First-principles data

CsGeBr2F in Cm
functional: r2SCAN+rVV10
ΔE(VB1–VB2): 1.85 eV